TaNbIn [I4mm] by HSE06 => DOS within ~0.4 eV of EF 0.555 states/eV per atom
ZnCuSn2O6 [R3] by r²SCAN+SOC => DOS within ~0.4 eV of EF 0.260 states/eV per atom, maximum local spin moment 0.669 μ_B, highest atom-resolved orbital moment mL in absolute value 0.078 μ_B
NbRhCo4 [F-43m], Zn substituting for Co, 1 in 16 by HSE06 (remark: doubtful: the cells may be in different spin or electronic states, so their differences needn't come from the stated change) => DOS within ~0.4 eV of EF 0.326 states/eV per atom, spin polarization around the Fermi energy -35.31 %, total spin magnetic moment of the cell 28.96 μ_B, maximum local spin moment 2.139 μ_B
Hf3Zr2CN4 [C2/m], neutral interstitial N, 30-atom supercell by PBEsol => DOS within ~0.4 eV of EF 0.293 states/eV per atom
ZrCr5MoP4 [Amm2] by v2-sregTM => DOS within ~0.4 eV of EF 0.763 states/eV per atom, spin polarization around the Fermi energy 23.42 %, maximum local spin moment 1.620 μ_B
purple plague (AuAl2) [Fm-3m], Li substituting for Al, 1 in 32 by PBEsol (remark: doubtful) => DOS within ~0.4 eV of EF 0.348 states/eV per atom
Ba7Bi3O2 [I4/mmm], neutral missing Bi atom (12-fold site), 24-atom supercell by r2SCAN => DOS within ~0.4 eV of EF 0.681 states/eV per atom
MgScPt4Si2 [Amm2], Au substituting for Pt (site 2 of 2), 1/12 substitution by r²SCAN+SOC => DOS within ~0.4 eV of EF 0.277 states/eV per atom
Hf2Zr4Sn2Ge [Amm2] by PBEsol => DOS within ~0.4 eV of EF 0.570 states/eV per atom, excess enthalpy over a mechanical mixture of P-62m Hf6Sn2Ge and P-62m Zr6Sn2Ge -25.58 meV/atom
CeFe2P2 [I4/mmm], Y substituting for Ce, 1/5 substitution by PBEsol => DOS within ~0.4 eV of EF 1.231 states/eV per atom
Nb12SeS3 [Fm-3] by LDA => DOS within ~0.4 eV of EF 0.577 states/eV per atom
CaMg6Cu6 [P6/mmm], neutral missing Cu atom, 39-atom supercell by HSE12 => DOS within ~0.4 eV of EF 0.311 states/eV per atom
Ca2Ir3AuGe4 [P-4m2] by r2SCAN => DOS within ~0.4 eV of EF 0.530 states/eV per atom
PtSbS [P213], Te substituting for S, 1 in 8 by optB88-vdW => DOS within ~0.4 eV of EF 0.415 states/eV per atom
VPt3 [P2_1/m] by r²SCAN+rVV10 => DOS within ~0.4 eV of EF 0.816 states/eV per atom
MoSn2 [I4/mcm], neutral antisite Mo on the Sn sublattice, 24-atom supercell by PBEsol => DOS within ~0.4 eV of EF 0.594 states/eV per atom